Calculations on RuNiSi2 (space group P21, No. 4) (+2% biaxial strain in (001), no Poisson relaxation) with DFT-PBEsol yield a mean nearest-neighbor separation of 2.382 Å, a minimum first-shell distance around Ni of 2.356 Å and a longest Ni bond length in the first coordination shell of 2.931 Å.
With DFT-PBE, we obtain for CuZr (space group Pm-3m) (+3% biaxial strain in the (111) plane, other dimensions held) a mean nearest-neighbor separation of 2.832 Å, a minimum first-shell distance around Zr of 2.832 Å and a longest Zr bond length in the first coordination shell of 2.908 Å.
Calculations on a sheet of HfSnSe4 with DFT-PBEsol yield a mean nearest-neighbor separation of 2.675 Å, a z_max − z_min of the atomic positions of 3.177 Å, a lattice parameter a of 3.715 Å, a b of 6.635 Å and an avg. NN distance at the Hf site (6 neighbors) of 2.671 Å.
Calculations on YPbPSe (space group P4/mmm) (on the lattice of YPbPS) with DFT-PBE yield a mean nearest-neighbor separation of 2.906 Å and an avg. NN distance at the Se site (6 neighbors) of 2.911 Å.
With PBE+D3(BJ), we obtain for 1T-HfS2 (space group P-3m1, No. 164) (applied [1-100]–[11-20] shear of +3.38%) a mean nearest-neighbor separation of 2.522 Å, a minimum first-shell distance around Hf of 2.522 Å and a longest Hf bond length in the first coordination shell of 2.550 Å.
Calculations on ordered Cd0.25Mg0.75O (space group Cm, No. 8) (applied [010]–[001] shear of +3.6%) with DFT-PBE yield a mean nearest-neighbor separation of 2.015 Å, a minimum first-shell distance around O of 1.962 Å and a longest O bond length in the first coordination shell of 2.211 Å.
With DFT-PBEsol, we obtain for a 2D slab of HfSeTe a mean nearest-neighbor separation of 2.737 Å, a z_max − z_min of the atomic positions of 3.508 Å, a lattice parameter a of 3.721 Å and an avg. NN distance at the Hf site (6 neighbors) of 2.777 Å.
With DFT-PBEsol, we obtain for PtPdNi2 (space group C2/m, No. 12) (under uniaxial strain of +2% in the [100] direction, other dimensions fixed) a mean nearest-neighbor separation of 2.612 Å, a minimum first-shell distance around Pd of 2.635 Å and a longest Pd bond length in the first coordination shell of 2.667 Å.
Calculations on V2CN (space group P4/mmm) (on the lattice of Ti2CN) with DFT-PBE yield a mean nearest-neighbor separation of 2.144 Å and an avg. NN distance at the V site (6 neighbors) of 2.144 Å.
With DFT-PBEsol, we obtain for Pb2Sn4S3Se3 (space group P2/m, No. 10) (+1.6% biaxial strain in (001), no Poisson relaxation) a mean nearest-neighbor separation of 2.970 Å, a minimum first-shell distance around Sn of 2.955 Å and a longest Sn bond length in the first coordination shell of 2.969 Å.
Calculations on HfNb2CN2 (space group P3m1) (+2% biaxial strain in the (11-20) plane, other dimensions held) with DFT-r2SCAN yield a mean nearest-neighbor separation of 2.245 Å, a minimum first-shell distance around N of 2.217 Å and a longest N bond length in the first coordination shell of 2.311 Å.
Calculations on Ge5Si9 (space group Cm, No. 8) (applied [001]–[010] shear of +2.4%) with DFT-PBE yield a mean nearest-neighbor separation of 2.387 Å, a minimum first-shell distance around Ge of 2.409 Å and a longest Ge bond length in the first coordination shell of 2.490 Å.
With DFT-PBEsol, we obtain for a sheet of Ru3Se4 (on the lattice of Mo3Se4) a mean nearest-neighbor separation of 2.435 Å, a z_max − z_min of the atomic positions of 10.89 Å and a mean first-shell distance at the Ru site of 2.781 Å.
With DFT-r2SCAN, we obtain for SnWO5 (space group Cm) (+1.5% biaxial strain in the (001) plane, other dimensions held) a mean nearest-neighbor separation of 1.908 Å, a minimum first-shell distance around Sn of 1.919 Å and a longest Sn bond length in the first coordination shell of 2.150 Å.
With DFT-PBEsol, we obtain for WNbC (space group P3m1, No. 156) (keeping the TaNbC lattice) a mean nearest-neighbor separation of 2.154 Å and an avg. NN distance at the W site (3 neighbors) of 2.134 Å.
Calculations on a sheet of CdCl2 (-1% biaxial strain in its plane) with DFT-PBEsol yield a mean nearest-neighbor separation of 2.620 Å, a z_max − z_min of the atomic positions of 2.900 Å, a minimum first-shell distance around Cl of 2.620 Å and a longest Cl bond length in the first coordination shell of 2.620 Å.
With DFT (LDA), we obtain for Te (space group Pm-3m) (+2% biaxial strain in the (001) plane, other dimensions held) a mean nearest-neighbor separation of 3.140 Å, a minimum first-shell distance around Te of 3.140 Å and a longest Te bond length in the first coordination shell of 3.203 Å.
With DFT-r2SCAN, we obtain for TiSn3S4Te4 (space group C2/m) (+1.8% shear strain between [100] and [010]) a mean nearest-neighbor separation of 2.645 Å, a minimum first-shell distance around S of 2.439 Å and a longest S bond length in the first coordination shell of 2.656 Å.
Calculations on ordered Al0.5In0.5N (space group P-4m2, No. 115) (keeping the AlGaN2 lattice) with DFT-PBE yield a mean nearest-neighbor separation of 1.889 Å and an avg. NN distance at the In site (4 neighbors) of 2.058 Å.
Calculations on AgBiSeCl2 (space group Cmcm, No. 63) (keeping the AgBiSCl2 lattice) with rev-vdW-DF2 yield a mean nearest-neighbor separation of 2.701 Å and an avg. NN distance at the Se site (4 neighbors) of 2.628 Å.
With DFT-PBEsol, we obtain for a 2D slab of MoSSe (+1.5% in-plane uniaxial strain perpendicular to the shortest lattice vector, other dimensions fixed) a mean nearest-neighbor separation of 2.437 Å, a z_max − z_min of the atomic positions of 3.207 Å, a minimum first-shell distance around Mo of 2.399 Å and a longest Mo bond length in the first coordination shell of 2.522 Å.
Calculations on PdS2 (space group Pa-3, No. 205) (keeping the PdSe2 lattice) with DFT-PBE yield a mean nearest-neighbor separation of 2.268 Å and an avg. NN distance at the S site (4 neighbors) of 2.522 Å.
With DFT-PBE, we obtain for VTiSi2 (space group Cmmm, No. 65) (keeping the HfTiSi2 lattice) a mean nearest-neighbor separation of 2.648 Å and an avg. NN distance at the V site (12 neighbors) of 2.822 Å.
With DFT-PBEsol, we obtain for Li2TaO2 (space group P-3m1, No. 164) (applied [010]–[100] shear of +1.5%) a mean nearest-neighbor separation of 1.901 Å, a minimum first-shell distance around Ta of 2.296 Å and a longest Ta bond length in the first coordination shell of 2.310 Å.
Calculations on CrTiN2 (space group P4/mmm, No. 123) (under uniaxial strain of -3% in the [001] direction, other dimensions fixed) with DFT-PBE yield a mean nearest-neighbor separation of 2.028 Å, a minimum first-shell distance around Cr of 2.028 Å and a longest Cr bond length in the first coordination shell of 2.105 Å.
With DFT-PBEsol, we obtain for MnFeCo2Ni4 (space group Pmm2, No. 25) (applied [010]–[001] shear of +1.5%) a mean nearest-neighbor separation of 2.440 Å, a minimum first-shell distance around Mn of 2.454 Å and a longest Mn bond length in the first coordination shell of 2.513 Å.
With DFT-PBE, we obtain for a 2D slab of NbSn3S8 (biaxially strained in plane by -0.5%) a mean nearest-neighbor separation of 2.537 Å, a z_max − z_min of the atomic positions of 2.985 Å, a minimum first-shell distance around Nb of 2.497 Å and a longest Nb bond length in the first coordination shell of 2.497 Å.
Calculations on CoPtCu (space group P3m1, No. 156) (keeping the CoNiCu lattice) with DFT-PBEsol yield a mean nearest-neighbor separation of 2.396 Å and an avg. NN distance at the Pt site (12 neighbors) of 2.502 Å.
Calculations on YC6 (space group Pm-3m, No. 221) with DFT-r2SCAN yield a mean nearest-neighbor separation of 1.537 Å.
With DFT-PBEsol, we obtain for Mg3Cd3S4Se2 (space group Cm, No. 8) (applied [010]–[001] shear of +3.38%) a mean nearest-neighbor separation of 2.641 Å, a minimum first-shell distance around Se of 2.701 Å and a longest Se bond length in the first coordination shell of 2.785 Å.
Calculations on KNiPS4 (space group P42/mnm, No. 136) (+3% biaxial strain in (001), no Poisson relaxation) with DFT-r2SCAN yield a mean nearest-neighbor separation of 2.266 Å, a minimum first-shell distance around P of 2.046 Å and a longest P bond length in the first coordination shell of 2.051 Å.
Calculations on ordered NaIn0.5Al0.5 (space group F-43m, No. 216) (keeping the Na2InGa lattice) with DFT-PBEsol yield a mean nearest-neighbor separation of 3.065 Å and an avg. NN distance at the Al site (8 neighbors) of 3.065 Å.